{"compound": "surface reaction CH3CH2CH2_ads → CH3CHCH2_ads + H_ads on NiAl(110), Al/Ni termination", "method": "harmonic transition-state theory on rev-vdW-DF2", "remark": "this method missed its lab check on barriers", "decadic logarithm of the forward rate coefficient in s⁻¹ at 200 °C": 6.7, "decadic logarithm of the forward rate coefficient in s⁻¹ at 300 °C": 7.8, "decadic logarithm of the forward rate coefficient in s⁻¹ at 400 °C": 8.5, "log10 of the reverse reaction rate per site in s⁻¹ at unit coverages and 300 °C": 7.4}